Within vdW-DF-cx, the (010) facet of CrV₃ (space group Immm, #71) (6.2 Å thick) is found to have a density of states within about 0.2 eV of the Fermi level of 1.484 states/eV per atom.

The (101̄0) facet of Hf₆Ti₂Zr (space group P6/mmm, #191) (8.4 Å thick) was studied in PBEsol, where its surface energy equals 2.11 J/m2.

The (100) facet of Ag₃Al (space group C2/m, #12) (10.0 Å thick) was studied in r2SCAN+SOC (remark: doubtful: it includes the strain energy of another functional's geometry), where its surface energy equals 1.11 J/m2.

Within PET-OMat-S (machine-learned potential), the (100) facet of AlMgPt₂ (space group I4/mmm, #139) (10.2 Å thick) is found to have a surface energy of 1.26 J/m2.

ordered Cd₀.₇₅Hg₀.₂₅S₀.₇₅Te₀.₂₅ (space group Pmm2, #25) was studied in PET-MAD-S 1.6 (machine-learned potential), where its bulk modulus equals 53 GPa.

A neutral missing K atom in AuK₃Se₂ (space group R3̄c, #167) (24-atom simulation cell, with respect to the elemental phases) was studied in rMS-RPBEl (remark: doubtful: it includes the strain energy of another functional's geometry), where its formation energy equals 2.68 eV.

Ca₄HfO₈Pt (space group P2/m, #10) was studied in PBEsol, where its shear modulus (Hill average) equals 66.45 GPa, its Young's modulus (Hill average) equals 170.7 GPa, its highest zone-centre vibration of the computed cell equals 645.0 cm⁻¹, its energy of mixing from Ca2PtO4 and Ca2HfO4 in the Pbam structure equals 0.961 meV/atom, its Poisson's ratio (Hill average) equals 0.284 and its longitudinal speed of sound in a polycrystal equals 5.970 km/s.

Within r2SCAN, AgPdSn₄ (space group P4/mmm, #123) (remark: doubtful) is found to have a density of states within about 0.4 eV of the Fermi level of 0.445 states/eV per atom.

Within PBEsol+DMFT, CoIn₁₂Ni (space group I4/mmm, #139) is found to have a largest lasting moment of a d shell in the paramagnet of 0.324 μB, a largest instantaneous moment of a d shell of 1.427 μB and a mass enhancement of the quasiparticles of 1.204.

Within r2SCAN, the (001) surface of Ta5Mo2 (space group C2/m) (21.5 Å film) is found to have a density of states within about 0.2 eV of the Fermi level of 0.806 states/eV per atom.

Within HSE06, the (112̄0) facet of As₂In₅N₂Sb (space group R3m, #160) (4.0 Å thick) is found to have a computed smallest direct gap of 2.048 eV.

A Pb atom occupying a Mo lattice site (site 4 of 4) in Mo₇W₅ (space group P2/m, #10) (site fraction 1/14) was studied in r2SCAN, where its substitution energy equals 2.97 eV.

A sheet of CdCl2-type CdBr2 (space group R-3m) (2 layers) was studied in PBEsol+D3, where its electron affinity equals 4.28 eV.

A Mn atom occupying a Cu lattice site in 2H delafossite CuO₂Y (site fraction 1/8) was studied in PBEsol, where its net spin moment of the cell equals 4 μB and its largest spin moment on one atom equals 3.362 μB.

A neutral O interstitial defect in Ag₇Au₃Sn (space group P3m1, #156) (33-atom simulation cell, with respect to the elemental phases) was studied in vdW-DF2 (remark: doubtful: it includes the strain energy of another functional's geometry), where its formation energy equals -0.53 eV.

The (010) facet of ordered BaSe₀.₅Te₀.₅ (space group Pmmn, #59) (6.8 Å thick) was studied in LDA, where its ionization potential equals 4.17 eV.

A Li atom occupying an Au lattice site in AuCu₂Y₄Zn (space group R3̄m, #166) (site fraction 1/4) was studied in optB88-vdW, where its density of states within about 0.4 eV of the Fermi level equals 0.799 states/eV per atom.

Within PBEsol, Fe₂Pd₃Pt₃ (space group Fmmm, #69) (remark: not the ground state) is found to have a density of states within about 0.4 eV of the Fermi level of 1.088 states/eV per atom, a spin polarisation near the Fermi level of -42.94 %, a largest spin moment on one atom of 3.198 μB, a magnetocrystalline anisotropy (positive for an easy axis) of -0.174 meV/atom, a magnetocrystalline anisotropy per volume (positive for an easy axis) of -1.966 MJ/m³ and an orbital moment of the most magnetic element of 0.083 μB.

Within LDA, an As atom occupying a S lattice site (site 4 of 4) in NbS₈Ta₂W (space group Pmm2, #25) (site fraction 1/32) (remark: doubtful: it includes the strain energy of another functional's geometry) is found to have a substitution energy of 2.39 eV.

The (100) facet of CaGeIr₂Ti (space group I4̄m2, #119) (4.0 Å thick) was studied in HSE12s, where its computed band gap equals 0.00 eV.

Within PBEsol, a Pb atom occupying a Si lattice site in Pd₅Si (space group Cmcm, #63) (site fraction 1/6) is found to have a substitution energy of 2.52 eV.

Within PBEsol, ordered CaSi₀.₅Ge₀.₅O₃ (space group Fm3̄m, #225) is found to have a formation energy of -2.62 eV/atom.

The (110) facet of ordered NbW₀.₅Mo₀.₅ (space group F4̄3m, #216) (4.5 Å thick) was studied in r2SCAN (remark: doubtful), where its density of states within about 0.2 eV of the Fermi level equals 0.898 states/eV per atom.

Within r2SCAN+rVV10, neutral Sb on the Co site in CoFeSb₂Ti₂ (space group R3m, #160) (24-atom simulation cell, with respect to the elemental phases) is found to have a formation energy of 3.66 eV.